Simulation summary

formula  symmetry  system  functional  remark  result
Ag2CdSiSSe3(010) surface  Cm, #8  t_film = 12.2 Å  HSE06 hybrid DFT  -  specific surface energy 0.35 J m-2
Hf2Nb2Ti3C7  R-3m, #166  -  DFT (PBEsol)  -  density of states N(E) averaged over approximately EF ± 0.4 eV 0.225 states/eV per atom; GH 201.9 GPa; modulus of elasticity (Hill average) 486.1 GPa; elastic constant C11 538.1 GPa; elastic constant C12 135.1 GPa; elastic constant C13 149.5 GPa
Mg5VRh6  Cmmm, #65  -  rev-vdW-DF2  doubtful: it includes the strain energy of another functional's geometry  ΔEf -0.49 eV per atom
Ba2LaTi2O7  I4/mmm  -  DFT (PBEsol)  -  unit-cell edge length a 3.951 Å; unit cell dimension c 20.92 Å
CoCl3  C2/m  -  DFT-LDA  -  theoretical band-gap energy 0.76 eV
monoclinic barium orthotitanate  -  -  HSE06 hybrid DFT  -  theoretical largest Eg near the Fermi energy 5.745 eV; theoretical energy separation between the highest filled and lowest empty states 5.745 eV
Rh7Pt  Fm-3m  Cu substituting for Pt, 1 in 4  r²SCAN+rVV10  -  density of states N(E) averaged over approximately EF ± 0.4 eV 1.329 states/eV per atom
Ru2NiB2  P4/mbm  -  DFT-LDA  -  density of states N(E) averaged over approximately EF ± 0.4 eV 0.648 states/eV per atom
Mo4SSe2Te5  Cm  Br substituting for Se (site 2 of 2), 1 in 4  optB88-vdW  doubtful: it includes the strain energy of another functional's geometry  substitution energy 0.70 eV
CaPtZn3  Cmcm, #63  -  DFT (PBEsol)  -  ΔEf -0.44 eV per atom
ScMo2Al4  I4/mmm  (101) surface, 4.1 Å film  DFT (PBEsol)  -  work function Φ 4.54 eV
TlI3 (thallium triiodide)  Pnma, #62  (001) slab, t_film = 14.4 Å  DFT (PBEsol)  -  electron affinity χ 4.49 eV
Sc3Zn4Al2(001) surface  C2/m, #12  t_film = 21.8 Å  DFT (PBEsol)  -  density of states N(E) averaged over approximately EF ± 0.2 eV 0.625 states/eV per atom
Sc6In2O  Fm-3m, #225  -  r2SCAN meta-GGA  -  V/N 20.2 Å^3/atom
MoP2 (molybdenum diphosphide)  Cmc2_1, #36  N(P) (5-fold site), 1 out of 24  r2SCAN meta-GGA  -  density of states N(E) averaged over approximately EF ± 0.4 eV 0.179 states/eV per atom
RbSnCl3 (rubidium tin trichloride)  Amm2, #38  (010) slab, t_film = 11.4 Å  PBEsol+D3  doubtful: the cells may differ in a second way, such as a distortion that only some of them made, so their differences needn't come from the stated change  theoretical band-gap energy 2.36 eV